{"formula": "Si(100)-(2×1), with one F on each dimer atom", "case": "O atom (bonded to Mo) of intact adsorbed MoO2Cl2, coverage 0.85 per nm²", "xc": "HSE06 ΔSCF on r2SCAN+rVV10 geometries", "remark": "its lab check passed, but had no case like this; a bond of the surface opens; less sure, as electrons probably drifted into a level that the hole pulls down", "BE(O 1s) relative to E_vac of the surface prior to adsorption (single-line experimental calibration) [eV]": 537.13}
{"formula": "B-niobium pentoxide", "sg": "C2/c, no. 15", "xc": "rev-vdW-DF2", "remark": "has imaginary modes", "closest Nb-O contact [Å]": 1.810, "minimum O-O distance [Å]": 2.645}
{"formula": "the reaction Ni(cyclo[C(CHCH3)CHCHCHCH])(EtCp)* → Ni(EtCp)* + cyclo[C(CHCH3)CHCHCHCH]* on Ni(111)", "xc": "harmonic transition-state theory on RPBE//rev-vdW-DF2", "200 °C forward rate constant, log10(k/s⁻¹)": 11.9, "300 °C forward rate constant, log10(k/s⁻¹)": 12.1, "400 °C forward rate constant, log10(k/s⁻¹)": 12.3, "log10(k_rev/s⁻¹) at 300 °C, per site at unit coverages": 0.8}
{"formula": "bare (0001)-oriented cobalt surface", "case": "C atom (in C4H4S; bonded to H, C and S, and to Co of the surface) of reacted thiophene (rearranged), adsorbed at an areal density of 1.19/nm²", "xc": "r2SCAN on r2SCAN+rVV10 geometries", "remark": "other products may be lower", "ground-state Bader charge of C [e]": -0.28, "QTAIM charge of C in the presence of the core hole, including the hole's charge [e]": -1.22, "ΔN_Bader of the adsorbate (core-hole state minus ground state, overestimates charge transfer)": 0.92}
{"formula": "a-InGaZnO4 obtained at a quenching rate of 3 K ps⁻¹", "case": "Zn atom (bonded to 5 O; 3.52 Å from the defect) at interstitial H (charge -1; as a hydroxyl; nearest metals Ga at 2.4 Å, Ga at 2.5 Å, Zn at 2.5 Å, Ga at 2.6 Å and In at 2.7 Å)", "xc": "HSE06 on r2SCAN geometries", "remark": "such values missed their lab check; a learned potential made the glass; metals trap two of the electrons, and in HSE06 such forms are almost never as stable as charge +1; includes a lasting rearrangement of the glass; the sign means little, as η is near 1", "⁶⁷Zn quadrupolar coupling constant C_Q [MHz]": 21.1}
{"formula": "CH3Br adsorbate on γ-phase TiAl(110) with Al termination", "xc": "optB88-vdW//rev-vdW-DF2", "remark": "the same calculation in rev-vdW-DF2 missed its lab check on binding energies", "harmonic free energy of adsorption at 10 Pa and 200 °C [eV]": 0.64, "harmonic free energy of adsorption at 10 Pa and 300 °C [eV]": 0.85, "harmonic free energy of adsorption at 10 Pa and 400 °C [eV]": 1.05}
{"formula": "Ir", "sg": "Fm-3m", "case": "P on Ir's site", "xc": "RPBE", "remark": "not checked against measurements", "ΔEf relative to the most stable P site [eV]": 0.00}
{"formula": "free-standing (101) slab of tetragonal (P42/nmc) HfO2 with 6 cation layers", "case": "indices referred to a 3.6 × 3.6 × 5.2 Å cell, clean surfaces, 1 Mg substituting for Hf and 1 O vacancy per 45 Å² surface cell, dopants in the top cation layer", "xc": "LDA on r2SCAN+rVV10 geometries", "remark": "not checked against measurements; includes the doped film's leaving its phase", "solution energy (taking up rock-salt MgO and giving off monoclinic HfO2) [eV per Mg]": -0.560, "E_vac offset change vs. undoped film (dopant-side face − far face) [eV]": 1.79}
{"formula": "amorphous SiO2 surface at a coverage of 4.1 OH per nm²", "case": "O atom (in C7H8OSi; bonded to C and Si; accepting an H bond from O) of the adsorbed product of the step O-H* + O-SiPh(OMe)2* → (O)2SiPh(OMe)* + MeOH (earlier: SiPh(OMe)3 binds at O-H and loses OMe as MeOH), adsorbed at an areal density of 0.69/nm²", "xc": "HSE06 ΔSCF on r2SCAN+rVV10 geometries", "remark": "not checked against measurements; one small patch, and a learned potential made the glass; the surface is metastable, as it has a lower form; the product may have lower forms", "core-level O 1s binding-energy shift (relative to O bonded to C and Si in gaseous SiPh(OMe)3) [eV]": 0.54}
{"formula": "hydroxyl-covered monoclinic ZrO2(-111) with a bridging OH density of 4.5 × 10¹⁴ cm⁻²", "case": "C atom (in C3H5O2; bonded to 2 H and 2 C) of reacted EtCOOH (split into C3H5O2 (on Zr) and H (on O)), adsorbed at an areal density of 0.75/nm²", "xc": "PBEsol ΔSCF on r2SCAN+rVV10 geometries", "remark": "not checked against measurements; other products may be lower", "core-level C 1s binding-energy shift (relative to C bonded to 2 H and 2 C in gaseous EtCOOH) [eV]": -1.59}
{"formula": "amorphous oxide of In and Ga in the atomic ratio 1:2", "case": "O atom (bonded to 2 In and 2 Ga; 3.66 Å from the defect) at an O vacancy (charge +2; the missing O was bonded to 1 In and 2 Ga; nearest metals Ga at 2.1 Å, In at 2.1 Å, Ga at 2.2 Å, Ga at 2.6 Å and Ga at 3.4 Å)", "xc": "r²SCAN", "remark": "such values missed their lab check; a learned potential made the glass; includes a lasting rearrangement of the glass", "¹⁷O quadrupole coupling constant (C_Q) [MHz]": -1.37, "EFG asymmetry parameter η": 0.85}
{"formula": "benzaldehyde adsorbed on bare Mo(110)", "case": "molecular adsorption, coverage 0.89 nm⁻²", "xc": "rev-vdW-DF2", "remark": "the same calculation in r2SCAN+rVV10 missed its lab check", "adsorption energy (negative if bound) [eV]": -4.22}
{"formula": "amorphous indium gallium zinc oxide with an atomic ratio of In:Ga:Zn = 1:1:2", "case": "O atom (bonded to 1 Ga and 2 Zn; 3.10 Å from the defect) at an O vacancy (charge +2; the missing O was bonded to 1 In, 1 Ga and 2 Zn; nearest metals Zn at 1.7 Å, In at 2.3 Å, Ga at 2.5 Å, Zn at 3.1 Å and Zn at 3.3 Å)", "xc": "r²SCAN", "remark": "not checked against measurements; a learned potential made the glass; includes a lasting rearrangement of the glass; without the cell's charged background, about 0.2 eV higher per unit of positive charge; with the core hole its sign may differ", "ΔEB(O 1s, initial state) with respect to the pristine-film O average [eV]": -0.41, "initial-state ΔBE(O 1s) vs. the same atom without the defect [eV]": 0.27}
{"formula": "gaseous ZrF4(thf)⁺", "case": "doublet, in loosely held pieces, cation of: tetrafluoro(tetrahydrofuran)zirconium", "xc": "ωB97X-D3(BJ)", "zero-point energy [eV]": 3.361}
{"formula": "gas-phase dissociative ionization e⁻ + La(tBu)Cl2 → La(tBu)Cl + Cl⁺ + 2 e⁻", "xc": "PBE0-D3(BJ)//ωB97X-D3(BJ)", "remark": "not checked against measurements", "thermochemical threshold Eth(0 K) [eV]": 18.28}
{"formula": "amorphous In-Ga-Zn oxide (In:Ga:Zn = 1:3:2)", "case": "Zn atom (bonded to 4 O; 3.32 Å from the defect) at interstitial H (charge -1; as H on metal; nearest metals Zn at 1.7 Å, In at 1.8 Å, Ga at 2.8 Å, In at 3.2 Å and Zn at 3.2 Å)", "xc": "LAK on r2SCAN geometries", "remark": "such values missed their lab check; a learned potential made the glass; the structure isn't a minimum in HSE06; usually not the lowest form at this charge; the sign means little, as η is near 1", "⁶⁷Zn quadrupolar coupling constant C_Q [MHz]": 24.4}